Simulation summary

Task: estimate the DFT-HSE06 result for indium on the aluminum site near the interface of a-Al2O3 on a-InGa3Zn2O8 (0.0 Å into the amorphous InGa3Zn2O8 from interface 2, at a site bonded to 4 O) (remark: one site in one model).
Answer: net spin moment (charge state +1) 1 μB, length of the In atom's shortest bond, to O (charge state +1) 2.008 Å, intrinsic atomic orbital (IAO) charge of the In atom (charge state +1) 1.29 e and largest Hirshfeld spin of one atom, on O (charge state +1) 0.56 μB

Q: What does DFT-HSE06 give for extra O atom at an interstitial site near the amorphous HfO2/amorphous InGaZnO4 interface (4.5 Å into the amorphous InGaZnO4 from interface 2, bonded to 2 O at charge +2, bonded to 1 In + 2 Zn at charge -2) (remark: one site in one model)?
A: The net spin moment (charge state 0) is 0.00 μB, the length of the O atom's shortest bond, to O (charge state 0) is 1.454 Å and the intrinsic atomic orbital (IAO) charge of the O atom (charge state 0) is -0.55 e.

Q: What does DFT-HSE06 give for a Si vacancy near the SiO2/4H-SiC(1-100) interface (1.9 Å into the 4H-SiC from interface 1, at a site bonded to 4 C) (remark: one site in one model)?
A: The net spin moment (charge state -2) is 2 μB, the shortest distance across the vacancy, C-C (charge state -2) is 3.21 Å and the largest Hirshfeld spin of one atom, on C (charge state -2) is 0.54 μB.

Task: estimate the DFT-HSE06 result for titanium substituting for silicon with added hydrogen close to the interface between Si4O5N2 and Si(001) (3.1 Å into the Si from interface 1) (remark: one site in one model; the passivant doesn't stay bonded at the defect).
Answer: net spin moment (charge state +1) 0.00 μB

Task: estimate the DFT-HSE06 result for interstitial H near the interface of Si3N4 on the polar faces of GaN (3.7 Å into the GaN from interface 1, the Ga face, (0001), of GaN against Si3N4, bonded to 1 N at charge +1, bonded to 2 Ga at charge -1) (remark: one site in one model).
Answer: net spin moment (charge state +1) 0.00 μB, length of the H atom's shortest bond, to N (charge state +1) 1.009 Å and intrinsic atomic orbital (IAO) charge of the H atom (charge state +1) 0.25 e

Q: What does DFT-HSE06 give for a Ga vacancy with added H near the interface of amorphous SiO2 on β-Ga2O3(-201) (2.5 Å into the β-Ga2O3 from interface 1) (remark: one site in one model)?
A: The net spin moment (charge state +1) is 1 μB, the length of the H atom's shortest bond, to O (charge state +1) is 0.968 Å, the intrinsic atomic orbital (IAO) charge of the H atom (charge state +1) is 0.41 e and the largest Hirshfeld spin of one atom, on O (charge state +1) is 0.69 μB.

Q: What does DFT-HSE06 give for Ga vacancy near the pseudomorphic Al0.5Ga0.5N/GaN(0001) interface (1.0 Å into the Al0.5Ga0.5N from interface 2, the N face, (000-1), of GaN against Al0.5Ga0.5N, at a site bonded to 4 N) (remark: one site in one model)?
A: The net spin moment (charge state -1) is 2 μB, the shortest distance across the vacancy, N-N (charge state -1) is 3.44 Å and the largest Hirshfeld spin of one atom, on N (charge state -1) is 0.73 μB.

Task: estimate the DFT-HSE06 result for near-interface Si dangling bond (back-bonds: 2 Si, 1 O) + Cl, HfO2/SiO2/Si(001) (0.5 Å into the Si from interface 4, the lower (001) face of Si against SiO2) (remark: one site in one model).
Answer: net spin moment (charge state 0) 0.00 μB, length of the Cl atom's shortest bond, to Si (charge state 0) 2.060 Å and intrinsic atomic orbital (IAO) charge of the Cl atom (charge state 0) -0.29 e

Q: What does DFT-HSE06 give for a normal As–As bond plus one extra Cl atom near the interface of Al2O3 with As-terminated In0.5Ga0.5As(001) (1.2 Å into the In0.5Ga0.5As from interface 1, the upper As-terminated (001) face of In0.5Ga0.5As against Al2O3) (remark: one site in one model)?
A: The net spin moment (charge state +2) is 1 μB, the length of the Cl atom's shortest bond, to As (charge state +2) is 2.270 Å, the intrinsic atomic orbital (IAO) charge of the Cl atom (charge state +2) is -0.19 e and the largest Hirshfeld spin of one atom, on As (charge state +2) is 0.68 μB.

Task: estimate the DFT-HSE06 result for an N vacancy near the interface of SiO2 on Si3N4 (model 2) (6.3 Å into the amorphous Si3N4 from interface 2, at a site bonded to 3 Si) (remark: one site in one model; the defect moves or rebonds away from this site).
Answer: net spin moment (charge state -2) 1 μB, shortest distance across the vacancy, Si-Si (charge state -2) 3.17 Å and largest Hirshfeld spin of one atom, on Si (charge state -2) 0.52 μB

Q: What does DFT-HSE06 give for substitutional point defect Ru_B in an unsupported h-BN monolayer (remark: such sites, shapes and spins missed their lab check)?
A: The net spin moment (charge +1) is 2 μB, the distance from the Ru atom to its nearest neighbour, N (charge +1) is 1.85 Å, the Bader charge of the Ru atom (charge +1) is 1.31 e, the net spin moment (charge 0) is 1 μB, the distance from the Ru atom to its nearest neighbour, N (charge 0) is 1.89 Å and the Bader charge of the Ru atom (charge 0) is 1.10 e.

Q: What does DFT-HSE06 give for N on O's site with added H near the interface of amorphous HfO2 on amorphous In2O3 (5.5 Å into the amorphous In2O3 from interface 1) (remark: one site in one model)?
A: The net spin moment (charge state +2) is 0.00 μB.